First-principles data

[rev-vdW-DF2//r2SCAN+rVV10] initially bare Mo(100), after adsorbing 15.2 N per nm², reaction 1/2 N2(g) → N(surface), 0.79 nm² cell (remark: r2SCAN+rVV10 missed its lab check; a rebuilt layer, which a real surface needn't reach; r2SCAN+rVV10's magnetism here may be an artefact): mean energy of reaction for building up this coverage from zero = -1.51 eV, average reaction energy from 10.1 per nm² to this coverage = -0.43 eV
[RPBE//r2SCAN+rVV10] Si(111) with top-site H termination (one H per top Si atom) and 5.2 F per nm² substituted for H, 1.15 nm² cell (remark: r2SCAN+rVV10 missed its lab check on level shifts): ΔE_vac vs. the unmodified surface (referenced to the potential deep in the slab) = 1.18 eV
[scalar-relativistic Hartree-Fock] palladium–hafnium neutral-atom pair in isolation, lowest electronic state found, classical scattering by the repulsive part of the potential, by centre-of-mass energy (remark: not checked against measurements): cross section for momentum transfer at an energy of 100 eV = 4.85 Å², cross section for momentum transfer at an energy of 300 eV = 3.24 Å², cross section for momentum transfer at an energy of 1000 eV = 1.93 Å², cross section for momentum transfer at an energy of 3000 eV = 1.09 Å²
[r2SCAN-D4//ωB97X-D3(BJ)] W(C2H5)F5···Zn(C2H5)F product complex formed by gas-phase ligand exchange between WF6 and Zn(C2H5)2, singlet (remark: not checked against measurements): enthalpy minus the summed enthalpies of the isolated reactants, all at 298 K = -55.3 kJ mol⁻¹
[B2GP-PLYP-D3(BJ)//ωB97X-D3(BJ)] CoO + O channel of gas-phase CoO2 dissociation (remark: not checked against measurements; a ground state's spin is unsure; spin-contaminated): energy required to break the bond at T = 0 K = 3.96 eV
[RPBE//r2SCAN+rVV10] (010) surface of NiSi (indexed in Pnma with b as the shortest axis), initially clean, following adsorption of 10.6 chlorine atoms per nm², removal of one surface atom as Ni(g), 1.13 nm² cell (remark: not checked against measurements; a rebuilt layer, which a real surface needn't reach; an upper bound; the starting surface has a lower form): ΔE_removal at the most favorable site found, with any ligands drawn from the surface = 4.73 eV
[B2GP-PLYP-D3(BJ)//ωB97X-D3(BJ)] gaseous Pt(OAc), name: (acetato)platinum (remark: not checked against measurements): IP_vert = 8.62 eV, adiabatic ionization energy (AIE) = 8.02 eV, vertical electron affinity = 1.53 eV, adiabatic electron affinity (AEA) for forming the rearranged anion = 2.29 eV, anion vertical detachment energy (after anion rearrangement) = 2.83 eV
[r2SCAN+rVV10] slab model of the monoclinic Hf0.5Zr0.5O2 (111) surface (P21/c, free-standing, 5 cation layers), Hf and Zr in alternate planes, with 4 HF taken up on each face per 49 Å² cell (remark: not checked against measurements; sensitive to the arrangement of H): average bond distance in metal layer 1 counting from the face with the higher vacuum energy = 2.105 Å, average bond distance in metal layer 2 counting from the face with the higher vacuum energy = 2.133 Å, average bond distance in metal layer 3 counting from the face with the higher vacuum energy = 2.134 Å, average bond distance in metal layer 4 counting from the face with the higher vacuum energy = 2.133 Å, average bond distance in metal layer 5 counting from the face with the higher vacuum energy = 2.105 Å
[r2SCAN with spin–orbit coupling + Boltzmann transport with a constant relaxation time] CsHg2 (Imma), r2SCAN structure, axes a < b < c (remark: the same calculation in r2SCAN missed its lab check on Hall coefficients for a constant mean free path; a component's sign depends on the scattering that is assumed): ordinary low-field Hall coefficient RH for B ∥ a at 295 K (negative for electrons) = -8.46 ×10⁻¹⁰ m³/C, ordinary RH (B ∥ b, B → 0, 295 K) = -11.2 ×10⁻¹⁰ m³/C, ordinary weak-field Hall coefficient at 295 K with the field along the c axis (negative for electron-like carriers) = -5.70 ×10⁻¹⁰ m³/C, ordinary Hall effect (OHE) coefficient averaged over orientations at 295 K (weak field, negative for electrons) = -8.45 ×10⁻¹⁰ m³/C
[ωB97M-V//ωB97X-D3(BJ)] the gas-phase dissociation BuPO3H2⁺ (rearranged) → nBu + PO(OH)2⁺, parent molecule: butylphosphonic acid (remark: not checked against measurements): dissociation energy D_0 = 3.42 eV
[PBEsol ΔSCF on r2SCAN+rVV10 geometries] uncovered (0001) face of cobalt, C atom (in C3H7ClSi; bonded to 2 H, C and Si) of reacted Si(nPr)Cl3 (split into C3H7ClSi (on Co) and 2 × Cl (on Co)), coverage 1.19 per nm² (remark: its lab check passed, but had no case like this; other products may be lower): C 1s binding energy (referenced to the Fermi level, calibrated to one measured line) = 283.95 eV
[DFT (r2SCAN)] a-Ga-Zn-O (cation ratio Ga:Zn = 2:1), O atom (bonded to 2 Ga and 1 Zn; 2.73 Å from the defect) at interstitial H (charge -1; as a hydroxyl; nearest metals Ga at 2.4 Å, Zn at 2.4 Å, Ga at 2.7 Å, Ga at 2.9 Å and Ga at 2.9 Å) (remark: such values missed their lab check; a learned potential made the glass; metals trap two of the electrons, and in HSE06 such forms are almost never as stable as charge +1; includes a lasting rearrangement of the glass): C_Q(¹⁷O) = 5.10 MHz, quadrupolar asymmetry = 0.09
[rev-vdW-DF2//r2SCAN+rVV10] bare rutile-phase TiO2(110) slab, etch step SF4(g) → F (on 1 Ti) + SF3 (on 1 O) (SF4 breaking its S-F bond), 1.15 nm² cell (remark: not checked against measurements; sensitive to the slab's thickness): initial-state adsorption energy E_ads (negative values indicate binding) = -0.70 eV, E(product) − E(separated reactants) = -1.33 eV
[DFT (r2SCAN)] Σ5 (001) twist grain boundary in rock-salt TiN (remark: not checked against measurements): excess energy of the grain boundary per unit area = 2.335 J/m2, Vxs/A = 0.51 Å
[r2SCAN on r2SCAN+rVV10 geometries] a-Si2N2O, one Ne atom, at one cell's lowest site, centred 2.56 Å from the nearest atom of the undisturbed glass, closest contact Ne to O 2.62 Å (remark: not checked against measurements; a learned potential made the glass): binding energy of the dissolved species in the host (free gas as zero, negative if bound) = 0.09 eV
[B2GP-PLYP-D3(BJ)//ωB97X-D3(BJ)] H-atom loss on electron ionization of gaseous SiH3(NSi2H6) (products: SiH2(NSi2H6)⁺ + H + 2 e⁻) (remark: not checked against measurements): 0 K thermochemical threshold energy = 10.31 eV